{"formula": "Y3Cu8Ga", "sg": "Cm", "case": "Ag_Cu defect (site 2 of 4), 1 in 24", "xc": "BEEF-vdW", "D(E) averaged from about 0.4 eV below to about 0.4 eV above EF [states/eV per atom]": 0.556}
{"formula": "TiTaW2", "sg": "P4mm", "case": "V_Ti^× defect, 32-atom cell", "xc": "r²SCAN", "D(E) averaged from about 0.4 eV below to about 0.4 eV above EF [states/eV per atom]": 0.982}
{"formula": "FeCoNi2", "sg": "P-3m1", "xc": "PBEsol", "D(E) averaged from about 0.4 eV below to about 0.4 eV above EF [states/eV per atom]": 1.101, "degree of spin polarisation around EF [%]": -51.47, "maximum atom-resolved spin moment [μ_B]": 2.421}
{"formula": "Y2Pt3ZnGa4", "sg": "P-4m2", "case": "V_Y^× defect, 30-atom cell", "xc": "HSE06", "D(E) averaged from about 0.4 eV below to about 0.4 eV above EF [states/eV per atom]": 0.424}
{"formula": "2H-NbS2", "sg": "P63/mmc", "case": "P substituting for S, 25% P", "xc": "HSE06+D3(BJ)", "D(E) averaged from about 0.4 eV below to about 0.4 eV above EF [states/eV per atom]": 0.367}
{"formula": "Zr4SnS8", "sg": "R-3m", "case": "Ta_Zr defect (site 1 of 2), 1 in 8", "xc": "SG4", "D(E) averaged from about 0.4 eV below to about 0.4 eV above EF [states/eV per atom]": 0.412}
{"formula": "A15 Nb3Ge", "case": "Sc_Ge defect, 25% Sc", "xc": "LDA", "D(E) averaged from about 0.4 eV below to about 0.4 eV above EF [states/eV per atom]": 0.897}
{"formula": "Ti3ZnO", "sg": "Cmcm", "case": "V_Ti^× defect (site 1 of 2), 30-atom cell", "xc": "PBEsol", "D(E) averaged from about 0.4 eV below to about 0.4 eV above EF [states/eV per atom]": 0.729}
{"formula": "Ca3Ir2Si4", "sg": "C2/m", "case": "Ir_Si^× defect (next to 3 Ir), 27-atom cell", "xc": "r²SCAN+SOC", "D(E) averaged from about 0.4 eV below to about 0.4 eV above EF [states/eV per atom]": 0.435}
{"formula": "delta-MoN", "sg": "P6_3mc", "case": "Ir_Mo defect (site 1 of 2), 12.5% Ir", "xc": "LAK", "D(E) averaged from about 0.4 eV below to about 0.4 eV above EF [states/eV per atom]": 0.343}
{"formula": "CdOsF6", "sg": "R-3", "xc": "r²SCAN", "remark": "doubtful: the run may have ended in a false, metastable or unconverged electronic or spin state", "D(E) averaged from about 0.4 eV below to about 0.4 eV above EF [states/eV per atom]": 0.371, "degree of spin polarisation around EF [%]": -100}
{"formula": "TbNiBC", "sg": "P4/nmm", "case": "Ag_Ni defect, 1 in 8", "xc": "PBEsol", "D(E) averaged from about 0.4 eV below to about 0.4 eV above EF [states/eV per atom]": 1.673, "degree of spin polarisation around EF [%]": -83.62, "total magnetic moment per cell [μ_B]": 48.81, "maximum atom-resolved spin moment [μ_B]": 5.979}
{"formula": "Sc2Mn3Fe", "sg": "P6_3/mmc", "case": "Mn_Fe^× defect, 36-atom cell", "xc": "r²SCAN", "remark": "doubtful", "D(E) averaged from about 0.4 eV below to about 0.4 eV above EF [states/eV per atom]": 0.976, "degree of spin polarisation around EF [%]": -15.45, "total magnetic moment per cell [μ_B]": 15.72, "maximum atom-resolved spin moment [μ_B]": 3.153}
{"formula": "AgCu2O4", "sg": "C2/c", "case": "Pt substituting for Cu, 1 in 8", "xc": "r²SCAN", "D(E) averaged from about 0.4 eV below to about 0.4 eV above EF [states/eV per atom]": 0.351}
{"formula": "Ba2Au4Ga3Sb", "sg": "P-4m2", "case": "As_Sb defect, 1 in 4", "xc": "N12", "D(E) averaged from about 0.4 eV below to about 0.4 eV above EF [states/eV per atom]": 0.508}
{"formula": "Ir3Zn2", "sg": "R-3m", "case": "Hg_Zn defect, 1 in 14", "xc": "GAM", "D(E) averaged from about 0.4 eV below to about 0.4 eV above EF [states/eV per atom]": 0.790}